PBEsol gives ordered Cd0.5Zn0.5In2O4 (F-43m) (+1% equibiaxial strain in (110)) an energy relative to the unstrained structure of 1.498 meV/atom and an average in-plane stress (σxx + σyy)/2 (tensile > 0) of 2.233 GPa.

PBEsol predicts that rhombohedral perovskite BiAlO3 (+2% equibiaxial strain in (0001)) has an energy relative to the unstrained structure of 10.71 meV/atom and an average in-plane stress (σxx + σyy)/2 (tensile > 0) of 7.569 GPa.

PBE predicts that ZrSb2 (zirconium diantimonide) (Fddd) (-2.25% equibiaxial strain in (100)) (remark: doubtful) has an energy relative to the unstrained structure of 13.07 meV/atom.

PET-OMAD-S (machine-learned potential) gives K2NiF4-type barium orthoplumbate (applied [001]–[110] shear of +5.4%) an energy relative to the unstrained structure of 6.051 meV/atom and a shear stress of 2.077 GPa.